Al2K2SSe3 (space group P1) | DFT (LDA) (remark: doubtful: it includes the strain energy of another functional's geometry) | energy of mixing from KAlS2 and KAlSe2 in the C2/c structure: 2.149 meV/atom